CaZr2Ir2 (I4/mmm), +3% biaxial strain in the (001) plane, other dimensions held by r²SCAN → lowest zone-center optical phonon frequency (negative if imaginary) 91.47 cm⁻¹
NiZrSi (I4/mmm) by MACE-MPA-0 (machine-learned potential) → average volume per atom 15 Å^3/atom